When ordered Ba₀.₅Ca₀.₅SnO₃ (P4/mmm) is calculated with r²SCAN (remark: doubtful: it includes the strain energy of another functional's geometry), the formation energy is -2.4 eV per atom. When SrCl2 (Fm-3m) is measured, the formation enthalpy is -828.9 kJ/mol (cubic, 298 K). When fluorite-type strontium chloride is calculated with r²SCAN, the formation energy is -2.9 eV per atom.